DFT results

[DFT (PBEsol)] CuSnO2 (#194) (remark: doubtful: two programs disagree under PBEsol): maximum local spin moment = 0.652 Bohr magnetons
[MGGAC] K3SbTe3 (R3m): CBM effective mass = 0.58 m_0
[DFT (PBEsol)] YNi4Si (Cmmm) (remark: without LO-TO splitting): ω_max(Γ) = 388 cm^-1
[DFT (PBEsol)] Sc2RuNi (P4/mmm) (remark: doubtful): average band velocity magnitude at E_F = 3.862 10⁵ m/s
[rVV10] ordered ScAsS0.5Te2.5 (#160) (remark: doubtful): CBM effective mass = 0.26 m_0
[r2SCAN-L] molybdenum monocarbide (#63): DOS within ~0.2 eV of E_F = 0.518 states/eV per atom, average band velocity magnitude at E_F = 5.609 10⁵ m/s
[HSE06 hybrid DFT] SrRuPb2O6 (#148): DOS within ~0.2 eV of E_F = 0.181 states/eV per atom, spin polarization near E_F = 99.97 %, maximum local spin moment = 1.563 Bohr magnetons
[DFT (PBEsol)] NaLaOsH6 (#216): CBM effective mass = 0.72 m_0
[PET-OMat-S (machine-learned potential)] Mg2ZnSi (#38): polycrystalline shear modulus in the Voigt-Reuss-Hill approximation = 29.52 GPa, modulus of elasticity (Hill average) = 75.39 GPa, polycrystalline Poisson's ratio ν (Hill average) = 0.277, isotropic aggregate V_P = 5.569 km/s, isotropic aggregate V_S = 3.092 km/s, Debye temperature (elastic) = 383.6 K
[r2SCAN meta-GGA] Zn3GaO4 (#121): ρ_ph(300 K) in the ab plane = 18.26 micro-ohm cm, c-axis ρ_e-ph at 300 K = 19.12 micro-ohm cm, electron-phonon coupling strength λ = 0.300, electron mean free path λ (300 K) = 14.91 nm
[r2SCAN+D3(BJ)-ATM] K2AuCuSe2 (#12) (remark: without LO-TO splitting): ω_max(Γ) = 315 cm^-1
[PET-MAD-S 1.6 (machine-learned potential)] Nb3VW2 (#156): polycrystalline shear modulus in the Voigt-Reuss-Hill approximation = 43.94 GPa, modulus of elasticity (Hill average) = 120.8 GPa, highest Γ-point phonon frequency of the simulation cell = 227.5 cm^-1, formation energy referenced to the P-3m1 phases of V2W and Nb2W = 20.27 meV per atom, polycrystalline Poisson's ratio ν (Hill average) = 0.374, isotropic aggregate V_P = 4.340 km/s